DFT results

C6H12S2 in P-1
functional: optB88-vdW
calculated band gap: 2.24 eV

MgPd4Ag4 in I4/mmm
functional: PET-OMat-S (machine-learned potential)
formation energy: -0.21 eV per atom

SrMg4O5 in C2/m
functional: MACE-MPA-0 (machine-learned potential)
bulk modulus: 87 GPa

Ti2PtSiGe in I4/m
functional: HSE06
density of states within about 0.4 eV of the Fermi level: 0.431 states/eV per atom

calcium hydride fluoride in P4/nmm
functional: HSE06
median energy of the optical transitions: 11.01 eV
energy relative to the F-43m order: -8.234 meV/atom

VPtSe2Te2 in P-3m1
functional: HLE17
magnetic moment: 0.26 μB per atom

C4H10Cl2N6O4Zn in P2_1/c, at 4 gigapascals
functional: LDA
calculated band gap: 4.32 eV

intermetallic Pd12InSn2 in I4/m, fixed Ag12InSn2 cell
functional: PBEsol
density of states within about 0.4 eV of the Fermi level: 0.766 states/eV per atom

manganese nickel sulfide (Mn3NiS6) in R-3
functional: r²SCAN
remark: doubtful
density of states within about 0.2 eV of the Fermi level: 0.303 states/eV per atom
spin polarisation near the Fermi level: 99.95 %
largest spin moment on one atom: 3.898 μB

cobalt digermanide in I4/mcm
functional: PET-OMat-S (machine-learned potential)
elastic constant C44: 41.94 GPa
Poisson's ratio (Hill average): 0.276
longitudinal speed of sound in a polycrystal: 5.195 km/s
transverse speed of sound in a polycrystal: 2.889 km/s
elastic Debye temperature: 395.5 K

Sc6CrIr5 in Immm, at 3 GPa
functional: MVS
magnetic moment: 0.27 μB per atom

Cd2Zn2Hg2S3Se3 in P1, P1 order with 50% unlike pairs
functional: MACE-MPA-0 (machine-learned potential)
volume: 26.1 Å³ per atom

intermetallic VTi5Al2 in R-3m
functional: MACE-MPA-0 (machine-learned potential)
formation energy: -0.19 eV per atom

Lu2Cu2SrPbTe6 in Amm2
functional: HISS
calculated smallest direct gap: 1.941 eV

Nb2WSi3C6 in P3m1
functional: LDA
density of states within about 0.4 eV of the Fermi level: 0.392 states/eV per atom

B4NP2As in Pmm2
functional: HSE06
calculated smallest direct gap: 1.047 eV

titanium vanadium germanide (Ti4V2Ge5) in Ibam
functional: r²SCAN
formation energy: -0.65 eV per atom

NaAg3HfTe4 in P-43m, +2.4% uniaxial strain along [001], other dimensions held
functional: LDA
electron effective mass: 0.37 electron masses

zinc iridium bromide (ZnIrBr6) in R-3
functional: PET-OMAD-S (machine-learned potential)
volume: 24.1 Å³ per atom

BaTeF6 in C2
functional: HSE06
onset of strong absorption (10 per μm): 6.020 eV
reflectance at 589 nm: 5.824 %
refractive index at 589 nm: 1.636
extinction coefficient at 589 nm: 0.000
refractive index at 193 nm: 1.901
extinction coefficient at 193 nm: 0.566

NaBaOH in P4/nmm
functional: PBEsol
remark: doubtful
hole mass (harmonic mean over directions): 1.367 m_e

indium gold aluminum germanide (In3AuAl3Ge2) in P-62m, biaxially strained by +2.4% in the (10-10) plane
functional: MACE-MPA-0 (machine-learned potential)
energy relative to the unstrained cell: 3.625 meV/atom
mean in-plane stress, positive in tension: 1.163 GPa

In4AlP3Sb2 in Imm2, at 4 GPa
functional: r²SCAN
volume: 26.5 Å³ per atom

Ta3B4 in Immm
functional: LDA
calculated band gap: 0.00 eV

calcium cadmium niobium oxide (CaCdNb4O12) in C2/m, uniaxial strain ∥ [010]: -1.5%, transverse dimensions constant
functional: r²SCAN
energy relative to the unstrained cell: 2.878 meV/atom
uniaxial stress, positive in tension: -4.283 GPa

DyRu2BP in Cmcm
functional: r²SCAN
formation energy: -0.77 eV per atom

strontium copper molybdenum oxide (Sr3CuMoO6) in C2/c
functional: PBEsol+DMFT
calculated band gap: 0.00 eV

magnesium dysprosium sulfide (MgDy2S3) in P-3m1
functional: PBEsol+SOC
magnetic moment: 1.47 μB per atom

intermetallic Ni2In3 in P-3m1, -0.75% [11-20] uniaxial strain
functional: PBEsol
density of states within about 0.2 eV of the Fermi level: 0.332 states/eV per atom
energy relative to the unstrained cell: 0.346 meV/atom
uniaxial stress, positive in tension: -0.907 GPa

intermetallic TiCrIr6 in P4/mmm
functional: r²SCAN
remark: doubtful
formation energy: -0.49 eV per atom

Mg4Zn3O7 in R3m, -4.5% biaxial strain in the (11-20) plane
functional: r2SCAN+rVV10
calculated band gap: 3.29 eV

intermetallic Li3MgW2Pd18 in I4mm
functional: r2SCAN+rVV10
density of states within about 0.4 eV of the Fermi level: 0.747 states/eV per atom